DFT results

1. W vacancy in a stack of monoclinic HfO2(010) between W(110) electrodes, electrode plane in contact with the oxide, interface 1, first shell of 2 O + 8 W, defect coverage 9.4×10¹³ cm⁻²: r2SCAN (remark: one site in one model) shortest O-W distance across the vacancy 1.99 angstrom